DFT results

r2SCAN+U gives TiOF2 (P-6m2) (element: K) an average binding energy of interstitial K of 2.79 eV/atom, an average K intercalation voltage of 2.79 V, a ΔV/V_0 on K insertion of 2.7 %, a potassium uptake in atoms per formula unit of 0.33 and an energy above competing phases after full K insertion of 49 meV/atom.